First-principles data

Within DFT-r2SCAN, ScInCd₂Al₂O₈ in Pm (remark: doubtful: it includes the strain energy of another functional's geometry) is found to have an alloy formation enthalpy from the R3m parent compounds ScCdAlO₄ and InCdAlO₄ of 10.82 meV/atom.